Ti2CoCu (P4/mmm, tetragonal), +1% biaxial strain in the (100) plane, other dimensions held | LDA | computed VBM–CBM gap 0.00 eV